Calculated properties

When InGe (indium germanide) in Fd-3m, cubic is calculated with DFT (PBEsol), the electronic DOS in a window of about ±0.2 eV centered on the Fermi energy is 0.521 states/eV per atom.

We ran AM05+SOC on Sn₂Ge₅C in Cmm2, orthorhombic (under biaxial strain of +0.8% in the (100) plane) and found that its electronic DOS in a window of about ±0.2 eV centered on the Fermi energy is 0.139 states/eV per atom.

We ran DFT (PBEsol) on the Mn-Cr-Sn compound Mn₂CrSn in F-43m, cubic (remark: doubtful) and found that its electronic DOS in a window of about ±0.2 eV centered on the Fermi energy is 0.715 states/eV per atom, its ⟨v_F⟩ is 2.049 10⁵ m/s, its Hill-averaged shear modulus G_H is 50.26 GPa, its Young's modulus (Voigt–Reuss–Hill average) is 136.4 GPa, its elastic constant C11 is 181.2 GPa and its elastic constant C12 is 148.5 GPa.

We ran optB88-vdW on the Y-Ru-Pd-Zn compound Y₂RuPdZn in Imm2, orthorhombic (in the Y₂RuNiZn lattice) and found that its electronic DOS in a window of about ±0.2 eV centered on the Fermi energy is 0.576 states/eV per atom.

When BaAuIn in P-6m2 (on the lattice of BaPdIn) is calculated with r2SCAN+rVV10, the electronic DOS in a window of about ±0.2 eV centered on the Fermi energy is 0.630 states/eV per atom and the ⟨v_F⟩ is 5.715 10⁵ m/s.

We ran r2SCAN+rVV10 on BeAg2PbTe4 in I-42m and found that its electronic DOS in a window of about ±0.2 eV centered on the Fermi energy is 0.456 states/eV per atom.

We ran r2SCAN meta-GGA on the Mn-Fe-Zn compound MnFeZn₄ in P4/mmm, tetragonal (+0.8% uniaxial strain parallel to [100]) and found that its electronic DOS in a window of about ±0.2 eV centered on the Fermi energy is 0.440 states/eV per atom, its spin polarisation in the vicinity of the Fermi level is -45.67 %, its highest spin magnetic moment among all atomic sites is 3.902 μ_B, its elastic strain energy is 0.292 meV atom⁻¹ and its σ_uniaxial (tensile > 0) is 1.041 GPa.

We ran TM on the Ir-Rh compound IrRh₂ in I4/mmm, tetragonal and found that its electronic DOS in a window of about ±0.2 eV centered on the Fermi energy is 1.133 states/eV per atom and its ⟨v_F⟩ is 5.472 10⁵ m/s.

When Si3C2Ge in Imm2 is calculated with r2SCAN meta-GGA, the electronic DOS in a window of about ±0.2 eV centered on the Fermi energy is 0.128 states/eV per atom.

We ran HSE06 hybrid DFT on L12 ZrRh₃ (under biaxial strain of +3.6% in the (111) plane) and found that its electronic DOS in a window of about ±0.2 eV centered on the Fermi energy is 0.600 states/eV per atom, its ⟨v_F⟩ is 5.884 10⁵ m/s, its elastic strain energy is 52.85 meV atom⁻¹ and its direction-averaged in-plane stress σ_ip (positive for tension) is 14.46 GPa.

When Zr₃RhGa₃Ge₂ (zirconium rhodium gallium germanide) in P-62m, hexagonal is calculated with r2SCAN meta-GGA, the electronic DOS in a window of about ±0.2 eV centered on the Fermi energy is 0.705 states/eV per atom.

When the Nb-Ru-Mo compound Nb₂RuMo in C2/m, monoclinic is calculated with SG4, the electronic DOS in a window of about ±0.2 eV centered on the Fermi energy is 0.724 states/eV per atom and the ⟨v_F⟩ is 5.362 10⁵ m/s.

When NbO in Pm-3m (+0.5% uniaxial strain along [111]) is calculated with r2SCAN meta-GGA, the electronic DOS in a window of about ±0.2 eV centered on the Fermi energy is 0.334 states/eV per atom, the direction-averaged Drude plasma frequency is 5.314 eV, the ω_p (basal plane) is 5.318 eV, the Drude ħω_p (c-axis component) is 5.307 eV, the orientationally averaged ρλ figure of merit is 11.36 10⁻¹⁶ Ω m² and the in-plane ρ_0 × λ (⊥ c) is 11.36 10⁻¹⁶ Ω m².

We ran SOGGA on Sb₃GaS₄Te₂ in Cm, monoclinic and found that its electronic DOS in a window of about ±0.2 eV centered on the Fermi energy is 0.244 states/eV per atom.

We ran optPBE-vdW on WRh2Al in I4/mmm and found that its electronic DOS in a window of about ±0.2 eV centered on the Fermi energy is 0.881 states/eV per atom, its ⟨v_F⟩ is 2.895 10⁵ m/s, its direction-averaged Drude plasma frequency is 4.690 eV, its ω_p (basal plane) is 4.962 eV, its Drude ħω_p (c-axis component) is 4.090 eV and its orientationally averaged ρλ figure of merit is 8.206 10⁻¹⁶ Ω m².

We ran SCAN on Ba₂AuTlO₄ (barium gold thallium oxide) in P4/mmm, tetragonal (in the Ba₂AuInO₄ lattice) and found that its electronic DOS in a window of about ±0.2 eV centered on the Fermi energy is 0.033 states/eV per atom.

We ran DFT-LDA on Zr₃N₂ (zirconium nitride) in R-3m, rhombohedral (uniaxial ε_[1-100] = +2.4%, ε_⊥ = 0) and found that its electronic DOS in a window of about ±0.2 eV centered on the Fermi energy is 0.536 states/eV per atom.

When palladium in Fm-3m, cubic (+1.2% uniaxial strain parallel to [110]) is calculated with r2SCAN meta-GGA, the electronic DOS in a window of about ±0.2 eV centered on the Fermi energy is 2.143 states/eV per atom, the ⟨v_F⟩ is 2.937 10⁵ m/s, the direction-averaged Drude plasma frequency is 7.300 eV, the orientationally averaged ρλ figure of merit is 4.489 10⁻¹⁶ Ω m², the elastic strain energy is 0.769 meV atom⁻¹ and the σ_uniaxial (tensile > 0) is 1.260 GPa. Experimentally, unstrained Pd (Fm-3m) has a plasma energy of 5.5 eV.

When LuSc₂InN (lutetium scandium indium nitride) in P4/mmm, tetragonal is calculated with DFT (PBEsol), the electronic DOS in a window of about ±0.2 eV centered on the Fermi energy is 0.438 states/eV per atom, the Hill-averaged shear modulus G_H is 85.18 GPa, the Young's modulus (Voigt–Reuss–Hill average) is 203.5 GPa, the elastic constant C11 is 221.9 GPa, the elastic constant C12 is 61.90 GPa and the elastic constant C13 is 47.91 GPa.

When the Ag-Zn-Ga-Al compound AgZnGaAl₂ in I4mm, tetragonal (in the MgZnGaAl₂ lattice) is calculated with PBEsol+D3, the electronic DOS in a window of about ±0.2 eV centered on the Fermi energy is 0.308 states/eV per atom.

We ran rSCAN on the Ir-Cu-Pt compound IrCuPt₄ in I422, tetragonal and found that its electronic DOS in a window of about ±0.2 eV centered on the Fermi energy is 1.125 states/eV per atom.

We ran r2SCAN meta-GGA on the Y-Zn-In compound Y₂ZnIn in Fm-3m, cubic (under biaxial strain of +0.5% in the (110) plane) and found that its electronic DOS in a window of about ±0.2 eV centered on the Fermi energy is 0.639 states/eV per atom, its ⟨v_F⟩ is 3.809 10⁵ m/s, its elastic strain energy is 0.529 meV atom⁻¹ and its direction-averaged in-plane stress σ_ip (positive for tension) is 0.685 GPa.

When the Sc-Nb-Cu compound ScNb₄Cu in P4/mmm, tetragonal (in the ScZr₄Cu lattice) is calculated with HSE06 hybrid DFT, the electronic DOS in a window of about ±0.2 eV centered on the Fermi energy is 1.137 states/eV per atom.

When Cs₂HgI (cesium mercury iodide) in Cmcm, orthorhombic (in the Cs₂HgBr lattice) is calculated with HSE06 hybrid DFT, the electronic DOS in a window of about ±0.2 eV centered on the Fermi energy is 0.426 states/eV per atom.

We ran DFT (PBEsol) on the Nb-Pd-Zn compound NbPdZn₂ in P4/mmm, tetragonal (remark: doubtful: it relaxed to a cell whose proportions differ from the given one's by over 8%) and found that its electronic DOS in a window of about ±0.2 eV centered on the Fermi energy is 0.401 states/eV per atom, its ⟨v_F⟩ is 4.986 10⁵ m/s, its Hill-averaged shear modulus G_H is 52.43 GPa, its Young's modulus (Voigt–Reuss–Hill average) is 142.0 GPa, its elastic constant C11 is 243.4 GPa and its elastic constant C12 is 100.2 GPa.

When the V-Co compound VCo in Cmmm, orthorhombic is calculated with WC, the electronic DOS in a window of about ±0.2 eV centered on the Fermi energy is 1.168 states/eV per atom, the ⟨v_F⟩ is 2.236 10⁵ m/s, the spin polarisation in the vicinity of the Fermi level is -2.70 % and the highest spin magnetic moment among all atomic sites is 0.161 μ_B.

We ran r2SCAN+SOC on the Hf-Zn-Cu-Al compound HfZnCuAl in F-43m, cubic (remark: doubtful) and found that its electronic DOS in a window of about ±0.2 eV centered on the Fermi energy is 0.272 states/eV per atom and its ⟨v_F⟩ is 5.479 10⁵ m/s.

We ran HSE06 hybrid DFT on TiMoCN in R-3m, rhombohedral (in the TiNbCN lattice) and found that its electronic DOS in a window of about ±0.2 eV centered on the Fermi energy is 0.445 states/eV per atom.

When ordered CoGa₀.₅Al₀.₅ in Fm-3m, cubic is calculated with DFT (PBEsol), the electronic DOS in a window of about ±0.2 eV centered on the Fermi energy is 0.586 states/eV per atom, the ⟨v_F⟩ is 2.815 10⁵ m/s, the direction-averaged Drude plasma frequency is 4.171 eV and the orientationally averaged ρλ figure of merit is 15.21 10⁻¹⁶ Ω m².

We ran r2SCAN meta-GGA on the Ru-Al compound Ru₃Al₅ in Cmm2, orthorhombic and found that its electronic DOS in a window of about ±0.2 eV centered on the Fermi energy is 0.276 states/eV per atom.

We ran r2SCAN meta-GGA on the Ti-Ta-W compound TiTa₂W₃ in P2/m, monoclinic and found that its electronic DOS in a window of about ±0.2 eV centered on the Fermi energy is 0.895 states/eV per atom, its direction-averaged Drude plasma frequency is 6.236 eV and its orientationally averaged ρλ figure of merit is 7.744 10⁻¹⁶ Ω m².

When LaYS₂ (lanthanum yttrium sulfide) in R-3m, rhombohedral is calculated with r2SCAN meta-GGA, the electronic DOS in a window of about ±0.2 eV centered on the Fermi energy is 0.496 states/eV per atom, the ⟨v_F⟩ is 6.436 10⁵ m/s, the direction-averaged Drude plasma frequency is 5.598 eV, the ω_p (basal plane) is 5.539 eV, the Drude ħω_p (c-axis component) is 5.714 eV and the orientationally averaged ρλ figure of merit is 12.49 10⁻¹⁶ Ω m².